DFT results

In impurity at the Σ9 (114)[1-10] symmetric tilt grain boundary in body-centered cubic Mo, solute concentration at the boundary of 1 atom/0.84 nm²
functional: GGA-PBEsol
remark: only its sign in r2SCAN was checked against measurements
change in Griffith work of interfacial separation per solute atom (Rice-Wang, negative if embrittling), solute at the energetically preferred site on either fracture surface: -1.36 eV

shorted HfO<sub>2</sub>-based FeCAP (Pca21 phase, (001) orientation) with NiSi<sub>2</sub>(001) electrodes terminated by nickel, single-domain film of 8 cation layers, abrupt interfaces, fluorite NiSi<sub>2</sub> coherently strained to the film, cubic fluorite as the polarization reference
functional: r²SCAN+rVV10
remark: the same calculation in HSE06 missed its lab check; the electrode is strained by up to 6.7%
electron SBH at the interface on the tail side of the polarization vector: 2.88 eV
n-type Schottky barrier with polarisation pointing towards the interface: 2.99 eV
φ<sub>Bp</sub> at the interface where P points from the electrode into the film: 2.10 eV
Schottky barrier for holes Φ<sub>Bp</sub> (P toward the contact): 1.99 eV

clean β-Si<sub>3</sub>N<sub>4</sub>(0001), etch step CH3Cl(g) → CH3 (on 1 N) + Cl (on 1 Si) (CH3Cl breaking its C-Cl bond), A = 1.50 nm² per surface cell
functional: RPBE//r²SCAN+rVV10
remark: not checked against measurements; the surface is metastable, as it has a lower form
activation barrier relative to the adsorbed state: 1.16 eV
transition-state energy vs. reactants at infinite separation: 0.82 eV
reverse reaction barrier: 2.56 eV

GeAsSe [Pnna, no. 52], H interstitial (H<sub>i</sub>)
functional: r²SCAN+rVV10 with HSE06 band edges
remark: a lower state may be missing
highest stable defect charge state: 1 e
minimum stable charge state: -1 e

atomic N adsorbed on Si(100)-(2×1), with one OH and one H on each dimer, and every OH on the same side of the row, coverage 0.85 per nm²
functional: r²SCAN+rVV10
remark: the gap nearly closes, so it's sensitive to the cell and method; a bond of the surface opens
Q<sub>Bader</sub>(adsorbate), net: -2.03 e
E<sub>vac</sub>(after adsorption) − E<sub>vac</sub>(before adsorption): 0.21 eV
adsorbate magnetic moment, Hirshfeld spin analysis, magnitude: 0.32 μB

SiO<sub>2</sub>/Si(110) interface, Si atom (bonded to 3 O at 1.61 to 1.64 Å and 1 Si at 2.43 Å; 1.3 Å from the defect's centre; 0.6 Å into the amorphous SiO2 from the interface) at an O vacancy (charge 0; 0.2 Å into the amorphous SiO2 from the interface) in a stack
functional: HSE06 ΔSCF
remark: atoms' shifts narrowly missed their lab check; one small model of the interface; the frozen core made Si's shifts 12% too large in test molecules
Si 2p BE shift vs. the same atom without the defect: -0.67 eV

clean Cu(110), reaction H2 → H* + H*, at a gas pressure of 10 Pa, in a 1.08 nm² simulation cell
functional: transition-state theory on rev-vdW-DF2//r²SCAN+rVV10
remark: r2SCAN+rVV10 missed its lab check on barriers; assumes that the H is carried off
log10 of the net rate per site in s⁻¹ at 150 °C, for this reaction in the absence of competing ones: -2.3
log10 of the net rate per site in s⁻¹ at 250 °C, for this reaction in the absence of competing ones: -1.3
log10 of the net rate per site in s⁻¹ at 350 °C, for this reaction in the absence of competing ones: -0.5
log10 of the net rate per site in s⁻¹ at 450 °C, for this reaction in the absence of competing ones: 0.0

amorphous In-Zn oxide (In:Zn = 1:1), metal atom (of those within 4 Å) whose 1s level changes most at an O vacancy (charge +2)
functional: r²SCAN ΔSCF
remark: not checked against measurements; a learned potential made the glass; some sites include a lasting rearrangement of the glass
dispersion (1 s.d.) of zinc 2p core-level shifts among the 9 such sites occupied by zinc: 0.32 eV

Ti substituting for Si at the (131) twin boundary in C54 TiSi2, substituting for Si 2.7 Å from the boundary plane, one antisite atom per 0.73 nm², with a the shortest axis and c the longest
functional: r²SCAN
remark: not checked against measurements
segregation energy relative to a substitutional site in bulk TiSi<sub>2</sub> (negative = favorable segregation): -0.41 eV

electron attachment to an isolated MgBr(OH) molecule with dissociation into neutral MgBr and the OH⁻ anion
functional: ωB97M-V//ωB97X-D3(BJ)
remark: not checked against measurements
E<sub>th</sub> (thermochemical, 0 K): 2.94 eV

clean TiN(100) slab versus an a-Si<sub>3</sub>N<sub>4</sub> slab with mixed termination (4.3 NH<sub>2</sub> + 4.3 NH per nm²), initial uptake of (1-ethyl-1,4-cyclohexadiene)(ethylbenzene)ruthenium after the inhibitor acetylacetone (enol) (100 Pa; a full layer wherever it stays), gas-phase precursor at a pressure of 10 Pa
functional: transition-state theory on rev-vdW-DF2//r²SCAN+rVV10 (no better than guessing on published processes)
remark: this method missed its lab check on sticking probabilities; first steps on ideal surfaces, not a film's selectivity; one patch of a glass that a learned potential made; the limits are for a further step that takes 1 s or no time; the slab has a lower form; this approach missed its lab check on selectivity; uptake on Si3N4 is rough; uptake on TiN(100) may be too low
lower bound of log10 of the TiN(100)-to-Si<sub>3</sub>N<sub>4</sub> uptake-rate ratio at 150 °C: -47.0
lower bound of log10 of the TiN(100)-to-Si<sub>3</sub>N<sub>4</sub> uptake-rate ratio at 250 °C: -37.8
lower bound of log10 of the TiN(100)-to-Si<sub>3</sub>N<sub>4</sub> uptake-rate ratio at 350 °C: -31.5
upper limit of log10 of the uptake rate on TiN(100) over that on Si<sub>3</sub>N<sub>4</sub> at 150 °C: -40.9
upper limit of log10 of the uptake rate on TiN(100) over that on Si<sub>3</sub>N<sub>4</sub> at 250 °C: -33.6
upper limit of log10 of the uptake rate on TiN(100) over that on Si<sub>3</sub>N<sub>4</sub> at 350 °C: -28.5

normal Si-O bond near the amorphous SiO<sub>2</sub>/amorphous InGaZnO<sub>4</sub> interface (model 2), 2.1 Å into the amorphous SiO2 from interface 1, total charge 0, reaction: Si-O + HF → Si-F + H-O
functional: HSE06 + transition-state theory with a kT/h prefactor
remark: one path at one site in one model; may include a change elsewhere in the stack; not checked against measurements
log10 of the zero-point-energy-corrected forward reaction frequency in Hz (s⁻¹) at 125 °C: -10.5
log10 of the zero-point-energy-corrected forward reaction frequency in Hz (s⁻¹) at 400 °C: -0.7
log10 of the backward rate constant in s⁻¹, including ZPE correction, at 125 °C: 3.7
log10 of the backward rate constant in s⁻¹, including ZPE correction, at 400 °C: 7.7

the gas-phase reaction NbEt5 + NH3 → NbEt4(NH2) + C2H6
functional: transition-state theory on PBE0-D3(BJ)
remark: not checked against measurements; the barrier from the reactants' complex may be much higher
log10 of the pseudo-first-order rate constant in s⁻¹ at 100 Pa of co-reactant and 200 °C: -3.4
log10 of the pseudo-first-order rate constant in s⁻¹ at 100 Pa of co-reactant and 300 °C: -2.4
log10 of the pseudo-first-order rate constant in s⁻¹ at 100 Pa of co-reactant and 400 °C: -1.7

Hf2Pd2In [P4/mbm], r2SCAN structure
functional: r²SCAN + Boltzmann transport with a constant mean free path
remark: not checked against measurements
transverse ordinary magnetoresistance Δρ/ρ<sub>0</sub> (three-axis mean, B × mean free path = 100 T·nm): 1.6 %
transverse ordinary magnetoresistance Δρ/ρ<sub>0</sub> (three-axis mean, B × mean free path = 1000 T·nm): 43 %
longitudinal orbital MR (three-axis average, field × mean free path = 100 T nm): 1.5 %
longitudinal orbital MR (three-axis average, field × mean free path = 1000 T nm): 30 %

dissociative electron ionisation of isolated Mo(CO)(NH3) (products: Mo(NH3), CO⁺, 2 e⁻)
functional: r²SCAN-D4//ωB97X-D3(BJ)
remark: not checked against measurements; a ground state's spin is unsure
E<sub>th</sub> (thermochemical, 0 K): 15.40 eV

Al(CH<sub>2</sub>CHCH<sub>2</sub>)Cl on Al/Ir-terminated IrAl(110)
functional: RPBE//rev-vdW-DF2
remark: the same calculation in rev-vdW-DF2 missed its lab check
formation energy w.r.t. Al(s) + CH<sub>4</sub>(g) + HCl(g) + H<sub>2</sub>(g): 0.87 eV

non-crystalline InGaZnO<sub>4</sub> formed by cooling at 3 kelvin per picosecond, O atom (bonded to 2 In and 1 Zn; 3.36 Å from the defect) at an O vacancy (charge +2; the missing O was bonded to 1 In and 2 Ga; nearest metals Ga at 2.4 Å, Zn at 2.7 Å, Ga at 2.7 Å, In at 2.8 Å and Zn at 2.8 Å)
functional: r²SCAN
remark: such values missed their lab check; a learned potential made the glass
¹⁷O quadrupole coupling constant (C_Q): 4.96 MHz
η (EFG): 0.24

Mo at the Σ7 (0001) twist grain boundary in hcp Ru, one solute atom per 1.33 nm²
functional: r²SCAN
remark: not checked against measurements
solute segregation energy at the as-cleaved fracture surface, no redistribution to more stable sites, relative to a substitutional site in bulk Ru (negative means attraction to the surface): -0.10 eV

Ta(NMe2)5 adsorbed on bare CoSi2(111), ending in a Si-Co-Si trilayer, molecular adsorption, coverage 0.91 nm⁻²
functional: r²SCAN+rVV10
remark: at best metastable, as a reacted form is lower in r2SCAN+rVV10
substrate deformation energy E<sub>def</sub>,sub: 0.18 eV
adsorbate preparation energy: 1.71 eV
interaction energy of adsorbate and substrate frozen in their adsorbed geometries: -2.94 eV
E<sub>c</sub>^nl contribution to E<sub>ads</sub>: -1.00 eV

electron-impact dissociative attachment of AlCl3(OH2) gas forming AlCl2(OH2) and Cl⁻
functional: ωB97M-V//ωB97X-D3(BJ)
remark: not checked against measurements
E<sub>th</sub> (thermochemical, 0 K): 1.75 eV

GaN, substitutional As on the Ga site (As<sub>Ga</sub>), charge +1, spin 1/2, about C3v symmetry, nucleus: Ga with 4 N at 1.93 to 1.94 Å, 1.93 Å from the atom with the most spin, mean of 3 alike
functional: r²SCAN on HSE06 geometries
remark: this charge is never the stable one; the isotropic part lacks core polarization; in a test radical the isotropic part was over 25% off the all-electron value
Fermi contact term for ⁶⁹Ga: -34.9 MHz
⁶⁹Ga anisotropic hyperfine parameter b (A∥ = a + 2b): 1.76 MHz

gaseous Al(SiH3)Cl2, name: dichloro(silyl)aluminium
functional: ωB97M-V//ωB97X-D3(BJ)
remark: not checked against measurements
IE_v: 10.45 eV
adiabatic IP: 9.53 eV
vertical electron affinity (VEA): 0.19 eV
adiabatic EA: 1.12 eV
VDE (anion): 2.06 eV

gas-phase ion-pair formation e⁻ + Si(NEt2)(OMe)3 → Si(OMe)3⁻ + NEt2⁺ (rearranged) + e⁻
functional: ωB97M-V//ωB97X-D3(BJ)
remark: not checked against measurements
E<sub>th</sub> (thermochemical, 0 K): 7.99 eV

sinoite (Si<sub>2</sub>N<sub>2</sub>O), substitutional Sb on the Si site (Sb<sub>Si</sub>), charge 0, spin 1/2, about C1 symmetry, nucleus: N with 2 Si at 1.71 to 1.72 Å and 1 Sb at 1.99 Å, 1.99 Å from the atom with the most spin
functional: PBEsol on HSE06 geometries
a<sub>iso</sub>(¹⁴N): 20.1 MHz
¹⁴N anisotropic hyperfine constant b (A∥ = a + 2b): 3.26 MHz
¹⁴N NQCC: -2.45 MHz
spin density integrated over the atom's Voronoi cell: 0.063 electrons

aqueous-phase Nb–O bond scission by HF + H3O⁺ in the Nb2O5 model cluster NbO(OH)2-ONbO(OH)2, reactants plus 3 explicit H2O, preformed etchant complex conc. 1 M, incoming group attaches to the metal first
functional: LC-ωPBE-D3(BJ)/SMD//B3LYP-D4
remark: this method missed its lab check; the change with temperature is unreliable; the metal has fewer neighbors than in many solids, so may react far more easily than its film; the metal may hold too few waters; ωB97M-V's barriers on metals are below measured ones; forms with a further bridge, which can be much lower, were left out
log₁₀(k<sub>TST</sub>/s⁻¹) per bond (80 °C, [preassociated etchant] = 1 M): 8.3

CF adsorbed on amorphous SiO2 with 4.1 OH per nm², coverage 0.69 per nm², intact
functional: HSE06-D3//r²SCAN+rVV10
remark: the same calculation in r2SCAN+rVV10 missed its lab check; one small patch, and a learned potential made the glass; the surface is metastable, as it has a lower form; at best metastable, as a reacted form is lower in r2SCAN+rVV10
ΔE<sub>ads</sub> (negative means binding): -0.41 eV

gaseous Ti(vinyl)Cl3, name: trichloro(vinyl)titanium
functional: ωB97X-D3(BJ)
center–ligand internuclear distance R(Ti–C): 2.006 Å
center–ligand internuclear distance R(Ti–Cl): 2.172 Å
C-Ti-Cl bond angle (min.): 104 degrees
θ<sub>max</sub>(C–Ti–Cl): 108 degrees
minimum Cl-Ti-Cl angle: 112 degrees
θ<sub>max</sub>(Cl–Ti–Cl): 114 degrees

gaseous Ga(C6H15N)Br3 (C6H15N has SMILES CCN(CC)CC), from the crystal with space group Pna21, 4 formula units per primitive cell, hypothetical packing copied from the Al analogue, an ordered model of a disordered crystal
functional: rev-vdW-DF2
dipole moment: 7.21 D
mean Ga-Br bond length: 2.334 Å
mean Ga-N bond length: 2.120 Å

gas-phase ion-pair formation e⁻ + SiMe(OSiH3) → SiMe⁺ + SiH3O⁻ + e⁻
functional: CCSD(T)//ωB97X-D3(BJ)
remark: not checked against measurements
E<sub>th</sub> (thermochemical, 0 K): 9.20 eV

gaseous ReBr3⁻, sextet, anion of: rhenium tribromide
functional: ωB97X-D3(BJ)
net atomic charge of rhenium in the Hirshfeld scheme: 0.17 e
charge on each bromine atom by Hirshfeld partitioning: -0.39 e
Hirshfeld spin population ρ<sub>spin</sub>(Re): 4.28
Hirshfeld spin density on each bromine atom: 0.24

the gas-phase reaction VHCl3 → VCl3 + H
functional: CCSD(T)//PBE0-D3(BJ)
remark: not checked against measurements; the program warned about an electronic state
bond dissociation energy at 298 K (as an enthalpy): 201.4 kJ mol⁻¹

initially bare monoclinic ZrO2(-111), after replacing 3.0 O per nm² by 2 Cl each, 1.33 nm² cell
functional: r²SCAN+rVV10
remark: from a provisional projection
mean ICOHP of the intact Zr–O back bonds before modification, for surface Zr bonded to 1 Cl of the added atoms: -4.04 eV
post-modification mean ICOHP of surviving back bonds to O at surface Zr bonded to 1 added Cl: -4.14 eV